First-principles data

Q: What does DFT-HSE06 give for La4In3GaO12 (P-1)?
A: The theoretical density is 7.140 g/cm³, the mean nearest-neighbor separation is 2.145 angstrom, the length of lattice vector a is 5.658 angstrom, the length of lattice vector b is 5.857 angstrom, the c-axis lattice parameter is 8.152 angstrom and the mean separation ⟨d⟩ between indium and its 6 closest neighbors is 2.163 angstrom.

Q: What does DFT-PBEsol give for Ir2Rh2Zn2AlIn (P-42m)?
A: The volume per atom is 14 Å³ per atom.